When Au substituting for Mg (6-fold site) in Mg2ZnAs2 (P3m1) (1 in 12) is calculated with PBEsol, the calculated largest spacing between adjacent energy levels near the Fermi level is 0.416 eV and the calculated E_gap (HOMO-LUMO) is 0.000 eV. When a neutral H interstitial in La3MoO6 (R-3) (40-atom cell) is calculated with CAM-B3LYP (remark: not the ground state), the calculated largest spacing between adjacent energy levels near the Fermi level is 5.710 eV, the calculated E_gap (HOMO-LUMO) is 5.710 eV, the total spin magnetic moment of the cell is 11 μ_B and the maximum atom-resolved spin moment is 2.079 μ_B. We ran HSE06 on F7NiRb3 (P4/mbm) and found that its calculated largest spacing between adjacent energy levels near the Fermi level is 2.864 eV and its calculated E_gap (HOMO-LUMO) is 2.864 eV. We ran LDA on O_N (site 1 of 3) in Ga6InN7 (R3) (1-in-14 replacement) and found that its calculated largest spacing between adjacent energy levels near the Fermi level is 1.179 eV and its calculated E_gap (HOMO-LUMO) is 0.000 eV. We ran PBEsol on CdMg2O7Zn4 (R3m) and found that its calculated largest spacing between adjacent energy levels near the Fermi level is 0.514 eV and its calculated E_gap (HOMO-LUMO) is 0.514 eV. We ran M06-SX on ZnAl4O7 (C2/c) and found that its calculated largest spacing between adjacent energy levels near the Fermi level is 6.279 eV and its calculated E_gap (HOMO-LUMO) is 6.279 eV. We ran evGW@r2SCAN on As2Ga3InSb2 (C2) and found that its calculated largest spacing between adjacent energy levels near the Fermi level is 0.735 eV and its calculated E_gap (HOMO-LUMO) is 0.735 eV. We ran HSE06 on Ru_V in Mg3O8V2 (Cmce) (1-in-4 replacement) and found that its calculated largest spacing between adjacent energy levels near the Fermi level is 1.791 eV, its calculated E_gap (HOMO-LUMO) is 1.791 eV, its total spin magnetic moment of the cell is 1 μ_B and its maximum atom-resolved spin moment is 0.513 μ_B. In the lab, undoped Mg3O8V2 (Cmce) shows an optical gap of 3.85 eV (fundamental absorption boundary, optical absorption). We ran LDA on Cl_Br (site 2 of 6) in Ag3Br6Rb (P1) (16.7% Cl doping) and found that its calculated largest spacing between adjacent energy levels near the Fermi level is 1.529 eV and its calculated E_gap (HOMO-LUMO) is 0.000 eV. We ran HISS on a two-dimensional crystal of CrCu2S4 and found that its calculated largest spacing between adjacent energy levels near the Fermi level is 1.561 eV and its calculated E_gap (HOMO-LUMO) is 1.561 eV. We ran rVV10 on Cl substituting for Se (next to 3 Pt) in SnPt3S4Se4 (P-3m1) (6.25% Cl) and found that its calculated largest spacing between adjacent energy levels near the Fermi level is 0.205 eV and its calculated E_gap (HOMO-LUMO) is 0.000 eV. When SrAg2SeTe (P3m1) is calculated with TPSSh, the calculated largest spacing between adjacent energy levels near the Fermi level is 1.020 eV and the calculated E_gap (HOMO-LUMO) is 1.020 eV.